SiF3CH3 adsorbed on Si-terminated CoSi2(111) | rev-vdW-DF2 (remark: this method missed its lab check on binding energies) | harmonic-oscillator adsorption free energy at 10 Pa, 200 °C: 0.86 eV | harmonic-oscillator adsorption free energy at 10 Pa, 300 °C: 1.08 eV | harmonic-oscillator adsorption free energy at 10 Pa, 400 °C: 1.30 eV
surface-bound SiF3N(CH3)2 on (10-11)-oriented hexagonal MoSi2 with silicon termination | r2SCAN+rVV10//rev-vdW-DF2 (remark: the same calculation in rev-vdW-DF2 missed its lab check on binding energies) | harmonic-oscillator adsorption free energy at 10 Pa, 200 °C: 0.74 eV | harmonic-oscillator adsorption free energy at 10 Pa, 300 °C: 1.00 eV | harmonic-oscillator adsorption free energy at 10 Pa, 400 °C: 1.25 eV
Al(acac)(CH3)2 adsorbed on Al/Co-terminated CoAl(110), acac: acetylacetonate | r2SCAN+rVV10//rev-vdW-DF2 (remark: the same calculation in rev-vdW-DF2 missed its lab check on binding energies; the slab's lower magnetic state isn't used) | harmonic-oscillator adsorption free energy at 10 Pa, 200 °C: -0.78 eV | harmonic-oscillator adsorption free energy at 10 Pa, 300 °C: -0.41 eV | harmonic-oscillator adsorption free energy at 10 Pa, 400 °C: -0.06 eV
HF adsorbed at the (011) face of IrSi with Si termination (axis convention b < a < c) | optB88-vdW//rev-vdW-DF2 (remark: the same calculation in rev-vdW-DF2 missed its lab check on binding energies) | harmonic-oscillator adsorption free energy at 10 Pa, 200 °C: 0.61 eV | harmonic-oscillator adsorption free energy at 10 Pa, 300 °C: 0.80 eV | harmonic-oscillator adsorption free energy at 10 Pa, 400 °C: 0.99 eV